Calculated properties

## calcite-type VBO3 in R-3c
GW (G0W0@r2SCAN) results
theoretical band-gap energy: 1.4 eV

## CaSc2S4 in Pnma, conduction-band electrons
HSE06 with spin–orbit coupling results
peak τ-scaled power factor σS²/τ at 300 K under the constraint abs(S) ≥ 100 μV K⁻¹: 4.2 ×10¹⁰ W/(m K² s)

## EuGe3 in P63/mmc
r2SCAN+U results
asymptotic Curie temperature: -41 K

## Ti2CrAl in P4/mmm
r²SCAN results
mean spins by Hirshfeld partitioning (Cr): 1.05 μB

## K2HgBr4 in Pbam
r2SCAN+rVV10 results
principal component of the electric field gradient at the mercury site: -28.9 ×10²¹ V/m²
Hg quadrupolar asymmetry parameter η_Q: 0.24

## SrSi2O5 in Cmce, neutral Si vacancy, Wyckoff site 8f, x = 0, y = 0.01, z = 0.64, Si-rich chemical potential
r²SCAN results
ΔE_f: 11.6 eV

## SrCaO2 in R-3m, neutral Ca vacancy, μ_Ca at the Ca-rich limit
r²SCAN results
remark: ends as Sr on Ca's site beside a vacancy of Sr
total magnetic moment change ΔM: 1.9 μB

## GeSi2O6 in C2/c, Cl incorporated on the O sublattice, Wyckoff site 8f, x = 0.11, y = 0.12, z = 0.55
r2SCAN with HSE06 band edges results
classical NMP hole-capture barrier (initial charge state 0): 0.28 eV

## CaMg2N2(0001) on CaPtO3(001)
r2SCAN+rVV10 with HSE06 band edges results
hole barrier from CaMg2N2 into CaPtO3: 0.90 eV
electron barrier from CaPtO3 into CaMg2N2: 1.11 eV

## Zr4MnBi2 in I4/mcm, neutral Mn vacancy, μ_Mn at the Mn-rich limit
r²SCAN results
ΔE_f: 2.9 eV

## Sr2PdAuP2 in P-6m2
r²SCAN results
Au quadrupolar coupling magnitude: 639 MHz
position of the highest-frequency peak in the gold NQR spectrum: 319 MHz

## CoNi in C2/m
r²SCAN results
elastic tensor component C66: 51.5 GPa
elastic tensor component C35: -9.0 GPa

## Ba2Au2Zn15 in R-3m, 197Au Mössbauer spectrum
r²SCAN results
gold quadrupole splitting Δ: 1.10 mm/s
principal component of the electric field gradient at the gold site: 10.3 ×10²¹ V/m²
Au quadrupolar asymmetry parameter η_Q: 0.00

## YMnIr in Imma
r²SCAN results
Y quadrupolar asymmetry parameter η_Q: 0.26

## MgPt2RhO6 in Cmmm
r²SCAN results
asymptotic Curie temperature: 18 K

## Co2ZnIn5 in P42/m
r²SCAN results
magnetic Curie temperature: 136 K
spin wave stiffness D: 1070 meV Å²
micromagnetic exchange stiffness: 2.7 pJ/m